DFT results

crystal, case, functional, remark, result
Si₂₇C₁₈O₄₅H₅₄ model of porous organosilicate glass (SiCOH) with two methyls for every three silicon atoms, "one CH4 molecule, at one cell's lowest site, centred 2.9 Å from the nearest atom of the undisturbed glass, closest contacts H to H 2.53 Å and H to H 2.56 Å, at rest", r²SCAN+rVV10, the glass is a bond-switching model, "highest harmonic frequency from the guest-only partial Hessian 3130 cm⁻¹; guest harm. vib. freq. (2nd highest, glass fixed) 3130 cm⁻¹; 3rd highest guest harmonic frequency in the frozen-host approximation 3120 cm⁻¹; 4th highest harmonic eigenfrequency of the guest with the glass immobilised 3000 cm⁻¹; 5th highest harmonic eigenfrequency of the guest with the glass immobilised 1550 cm⁻¹; 6th highest harmonic eigenfrequency of the guest with the glass immobilised 1540 cm⁻¹"
O at the symmetric Σ9 (221)[1-10] tilt GB in Mo (bcc), areal solute density 1.12 atoms/nm², DFT (PBEsol), the same calculation in r2SCAN missed its lab check, "minimum segregation energy over all sites, relative to the most stable bulk Mo site (negative if bound) -2.80 eV"
H₂O + SiF(OH)₂(OSiH₃) reaction yielding SiH₃(OH) + SiF(OH)₃ in water, "purely implicit solvation in pure water, undissociated molecules at 1 M", ωB97M-V/C-PCM//B3LYP-D4, checked against only a few measurements, free energy of reaction ΔGr (T = 25 °C) 4.3 kJ/mol
elementary step Al(CH₃CH(CH₃)O)Cl₂* → AlCl₂* + CH₃CH(CH₃)O* over γ-TiAl(110) with Al termination, -, harmonic transition-state theory on optB88-vdW//rev-vdW-DF2, the same calculation in rev-vdW-DF2 missed its lab check on barriers, "log10 of the forward rate constant in s⁻¹ at 200 °C 4.1; log10 of the forward rate constant in s⁻¹ at 300 °C 5.7; log10 of the forward rate constant in s⁻¹ at 400 °C 6.8; 300 °C reverse rate constant per site at unit coverages, log10(k/s⁻¹) 9.0; log10 γ at 300 °C, γ = reaction probability per gas-surface collision 0.0"
amorphous Al2O3 with 7.2 OH per nm², "MoOF4 adsorbed on a full inhibitor layer of acetic acid (bound by AcOH + OH* → C2H3O2* + H2O; 5.4 per nm²), less one molecule per cell,, 1.11 nm² cell", transition-state theory on r²SCAN+rVV10, not checked against measurements; a better pose may have been missed; one patch of a glass that a learned potential made; the reference layer relaxed to a lower form; the slab has a lower form; with estimated vibrations, Arrhenius E_des for intact molecular desorption at 400 °C 1.00 eV; log10(A_des / s⁻¹) for molecular desorption at 400 °C 18.0; log10 of the first-order rate constant for molecular desorption in s⁻¹ at 250 °C 8.3; log10 of the first-order rate constant for molecular desorption in s⁻¹ at 400 °C 10.5; log10 of the first-order rate constant for molecular desorption in s⁻¹ at 550 °C 11.8
pristine Cu(111), "reaction RuO4 → RuO4* (between the inhibitors) at a full inhibitor layer of 1,2,4-triazole (bound by triazole → C2H2N3* + ½ H2; 5.4 per nm²), surface cell area 1.48 nm²", rev-vdW-DF2//r²SCAN+rVV10, "not checked against measurements; the inhibitors move aside, over an unknown barrier; the top may be a constrained point on the way into the layer", "transition-state level, with the zero of energy at the separated reactants 0.03 eV; ΔE‡ (from the adsorbed state) 0.44 eV"
an O vacancy with added N near the interface of orthorhombic Hf0.5Zr0.5O2(100) on amorphous SiO2, 0.7 Å into the orthorhombic Hf0.5Zr0.5O2 from interface 1, HISS, one site in one model; includes a wider rearrangement of the stack; the same calculation in HSE06 missed its lab check, thermodynamic transition level (+3/+1) with respect to the valence band maximum of orthorhombic Hf₀.₅Zr₀.₅O₂ 3.00 eV; thermodynamic transition level (+1/-1) with respect to the valence band maximum of orthorhombic Hf₀.₅Zr₀.₅O₂ 3.54 eV
low-density non-crystalline InGaZnO₄ (mass density 4.75 g/cm³), "O atom (bonded to 2 Ga and 1 Zn; 2.86 Å from the defect) at an O vacancy (charge 0; the missing O was bonded to 2 Ga and 1 Zn; nearest metals Zn at 1.3 Å, Ga at 1.6 Å, Ga at 1.7 Å, Ga at 3.5 Å and In at 3.8 Å)", LAK on r²SCAN geometries, such values missed their lab check; a learned potential made the glass, ¹⁷O quadrupolar coupling constant C_Q 4.97 MHz